DFT results

## Ru(0001)-p(2×2)-O (θ = 1/4, hcp sites), surface Ru atom (bonded to 9 Ru, and to N of the adsorbate; 1.2 Å below the adsorbate-free surface's top heavy atom) beside intact adsorbed N2H4, surface coverage 0.99 nm⁻²
RPBE ΔSCF on r2SCAN+rVV10 geometries results
Ru 3d5/2 binding energy (referenced to the Fermi level, calibrated to one measured line): 279.73 eV
XPS chemical shift of Ru 3d5/2 from the substrate component: -0.27 eV

## bare RuAl (110) substrate, surface Ru atom (bonded to 6 Al and 4 Ru, and to O of the adsorbate; 0.1 Å above the adsorbate-free surface's top heavy atom) beside intact adsorbed N2O, surface coverage 1.00 nm⁻²
PBEsol ΔSCF on r2SCAN+rVV10 geometries results
remark: its lab check passed, but had no case like this; its calibration, in a metal, may not carry over; at best metastable, as a reacted form is lower
Ru 3d5/2 binding energy (referenced to the Fermi level, calibrated to one measured line): 279.04 eV